Calculations on Ga2Al2N3P in R3m with PBEsol yield a formation enthalpy of -0.73 eV per atom.

Calculations on IrCoSi4 in R-3m with r2SCAN yield a formation enthalpy of -0.46 eV per atom.

Calculations on SrCd3Al2 in P6/mmm with MS-PBEl yield a formation enthalpy of -0.14 eV per atom.

Calculations on Sr3Mg4La in P4/mmm with r2SCAN yield a formation enthalpy of -0.06 eV per atom.